Calculations on the (11-20) surface of Y2SSeH2 [P-3m1] (5.6 Å film) with PBEsol yield an E<sub>vac</sub> − E<sub>CBM</sub> of 3.15 eV.

Calculations on CaScMg<sub>4</sub>Cu<sub>4</sub> [P-1] with PBEsol yield an avg. distance from Sc to its 6 NNs of 2.872 Å.

Calculations on the PdNi<sub>2</sub>(100) surface [Immm] (6.5 Å thick) with LDA yield a magnetic moment of 0.58 μB per atom.

With HSE06, we obtain for the Pt<sub>2</sub>Ag(11-20) surface [P-3m1] (12.4 Å thick) (remark: doubtful: it includes the strain energy of another functional's geometry) a surface formation energy of 1.71 J m-2.

Calculations on a (100) slab of cobalt distannide (CoSn<sub>2</sub>) (~13 Å thick, outermost Sn replaced by Zr) with r2SCAN yield a computed E<sub>gap</sub> of 0.00 eV.

With PBEsol+DMFT, we obtain for the (010) surface of MnCoGe [Pnma] (3.7 Å film) a long-time d-shell moment in the paramagnet (maximum over sites) of 3.558 μ_B and a largest instantaneous d-shell magnetic moment of 3.709 μ_B.

Calculations on neutral V<sub>N</sub> (site 1 of 2) in Hf<sub>8</sub>Al<sub>4</sub>CN<sub>3</sub> [P-3m1] (48-atom supercell, elemental reference states) with PET-OMAD-S (machine-learned potential) yield a defect formation enthalpy ΔH<sub>f</sub> of 4.25 eV.

Calculations on LiBaBiICl<sub>5</sub> [P1] with SevenNet-l3i5 (machine-learned potential) yield a formation enthalpy of -1.64 eV per atom.

Calculations on Ni<sub>17</sub>Si [C2/m] (dopant pair: middle) with r2SCAN yield an electronic density of states near the Fermi level (within about 0.4 eV) of 1.296 states/eV per atom, a near-E<sub>F</sub> spin polarization of -70.95 %, a net spin magnetisation per cell of 20.02 μ_B and a maximum atom-resolved spin moment of 0.708 μ_B.

With MGGAC, we obtain for the (100) surface of Cu2O [P43212] (3.7 Å film) (remark: doubtful: a label or description may not fit the structure that was computed) a computed E<sub>gap</sub> of 0.44 eV. As measured, Cu2O (phase not stated) has a band gap of 2.0 eV (direct, p-type, approximate value).

With LDA, we obtain for Te<sub>Se</sub> in β-indium monoselenide (site fraction 1/16) (remark: doubtful: it includes the strain energy of another functional's geometry) a substitution energy of 0.45 eV.

With r2SCAN, we obtain for Ag<sub>Rh</sub> (site 1 of 3) in La<sub>2</sub>Rh<sub>4</sub>Ge<sub>3</sub>Si [P-4m2] (site fraction 1/16) an a of 4.281 Å, a unit cell dimension c of 10.10 Å, an average distance from the dopant site to its 4 nearest neighbors of 2.612 Å and a ΔV/V (per-atom volumes) of 0.799 %.

Calculations on V<sub>3</sub>Ru [Cmcm] with r2SCAN+SOC yield a formation enthalpy of -0.34 eV per atom.

Calculations on a freestanding sheet of aluminum selenide (Al<sub>2</sub>Se<sub>3</sub>) [P3m1] (1-layer) with HSE06+BSE yield an electron–hole binding energy of the lowest direct excitonic state of 0.684 eV and an energy of the lowest optically active exciton of 2.124 eV.

With HSE06, we obtain for the U<sub>2</sub>N<sub>2</sub>Te(101) surface [I4/mmm] (3.7 Å thick) (remark: doubtful: it includes the strain energy of another functional's geometry) a surface formation energy of 0.89 J m-2.

With optB88-vdW, we obtain for Sc<sub>Ti</sub> in a sheet of HfZrTi<sub>2</sub>S<sub>8</sub> (site fraction 1/6) (remark: doubtful: it includes the strain energy of another functional's geometry) a substitution energy of -0.59 eV.

With r2SCAN+SOC, we obtain for the La<sub>4</sub>RuIr(100) surface [Cmmm] (14.1 Å thick) an electronic density of states near the Fermi level (within about 0.2 eV) of 0.660 states/eV per atom.

Calculations on the Nb<sub>4</sub>NiAs(101) surface [P4/mcc] (5.8 Å thick) with PBEsol yield an electronic density of states near the Fermi level (within about 0.2 eV) of 1.146 states/eV per atom.

With HSE12s+SOC, we obtain for Sr2CaCu3O6 [C2/m] an electronic density of states near the Fermi level (within about 0.4 eV) of 0.148 states/eV per atom and a formation energy referenced to the P4/mmm phases of SrCuO<sub>2</sub> and CaCuO<sub>2</sub> of 8.401 meV per atom.

Calculations on Pt<sub>4</sub>In [C2/c] with PBEsol (remark: doubtful: it relaxed to a cell whose proportions differ from the given one's by over 8%) yield an electronic density of states near the Fermi level (within about 0.4 eV) of 0.626 states/eV per atom.

Calculations on Ta<sub>Hf</sub> (site 1 of 2) in Hf<sub>3</sub>ZrC<sub>4</sub> [P4/mmm] (site fraction 1/12) with PET-MAD-S 1.6 (machine-learned potential) yield a substitution energy of 0.47 eV.

With SOGGA, we obtain for the (11-20) surface of Pb4SnSeTe4 [R-3m] (6.7 Å film) a vacuum work function of 4.14 eV.

Calculations on Ge substituting for Ga (site 2 of 2) in MnGa2Se4 [I-4] (10% Ge) with PBEsol+DMFT yield a long-time d-shell moment in the paramagnet (maximum over sites) of 4.794 μ_B and a largest instantaneous d-shell magnetic moment of 4.816 μ_B.

Calculations on the Ga<sub>5</sub>As<sub>3</sub>Sb<sub>2</sub>(100) surface [I-4m2] (8.3 Å thick) with HSE06 yield a computed E<sub>g</sub>^dir of 1.176 eV. Experiment gives GaAs0.6Sb0.4 (alloy, F-43m) a band gap of 0.95 eV (298 K, E0 transition; flash-evaporated films and bulk samples, optical measurement).